| Crystal | System | Method | Remark | Result |
|---|---|---|---|---|
| Al2O3(0001) (α phase, clean surface) | I atom (bonded to Al of the surface; one of 2 alike) of reacted SiH2I2 (split into SiH (on O), H (on Al) and 2 × I (on Al)), adsorption density 0.73 nm⁻² | r²SCAN on r²SCAN+rVV10 geometries | other products may be lower | Bader charge of I (ground state) -0.76 e; Bader charge of I (with the core hole, counting its charge) 0.07 e; adsorbate's gain of Bader electrons with the core hole (which overstates the charge transfer) 0.16 |
| amorphous Si3N4 surface with 4.3 NH2 and 4.3 NH groups per nm² | I atom (in HfI3; bonded to Hf; one of 3 alike) of reacted HfI4 (split into HfI3 (on N) and I (on Si)), adsorption density 0.86 nm⁻² | r²SCAN on r²SCAN+rVV10 geometries | one small patch, and a learned potential made the glass; the surface is metastable, as it has a lower form; other products may be lower | Bader charge of I (ground state) -0.60 e; Bader charge of I (with the core hole, counting its charge) 0.07 e; adsorbate's gain of Bader electrons with the core hole (which overstates the charge transfer) 0.18; range of the initial-state I 3d5/2 shifts over the like atoms (highest less lowest) 0.31 eV |
| p(2×2)-O/Ir(111) (0.25 ML, fcc hollow) | I atom (bonded to Hf, and to 3 Ir of the surface) of intact adsorbed HfI4, adsorption density 0.98 nm⁻² | r²SCAN on r²SCAN+rVV10 geometries | partly dissociated, with a bond stretched by over 18%; at best metastable, as a reacted form is lower; a bond of the surface opens | Bader charge of I (ground state) -0.14 e; Bader charge of I (with the core hole, counting its charge) 0.10 e; adsorbate's gain of Bader electrons with the core hole (which overstates the charge transfer) 0.83 |
| hydroxylated (-111) face of monoclinic-phase HfO2 bearing 2.3 terminal and 2.3 bridging OH groups per square nanometer | I atom (bonded to Hf) of intact adsorbed HfI4, adsorption density 0.76 nm⁻² | r²SCAN on r²SCAN+rVV10 geometries | at best metastable, as a reacted form is lower; a bond of the surface opens | Bader charge of I (ground state) -0.57 e; Bader charge of I (with the core hole, counting its charge) 0.11 e; adsorbate's gain of Bader electrons with the core hole (which overstates the charge transfer) 0.19 |
| pristine cobalt (0001) substrate | I atom (bonded to 3 Co of the surface) of reacted EtI (split into C2H5 (on Co) and I (on Co)), adsorption density 1.19 nm⁻² | r²SCAN on r²SCAN+rVV10 geometries | other products may be lower | Bader charge of I (ground state) -0.35 e; Bader charge of I (with the core hole, counting its charge) 0.01 e; adsorbate's gain of Bader electrons with the core hole (which overstates the charge transfer) 0.69 |
| clean (110) surface of RuAl | I atom (bonded to 2 Ru and Al of the surface) of reacted TiI4 (split into I3Ti (on Al and Ru) and I (on Al and Ru)), adsorption density 1.00 nm⁻² | r²SCAN on r²SCAN+rVV10 geometries | other products may be lower | Bader charge of I (ground state) -0.44 e; Bader charge of I (with the core hole, counting its charge) -0.06 e; adsorbate's gain of Bader electrons with the core hole (which overstates the charge transfer) 0.73 |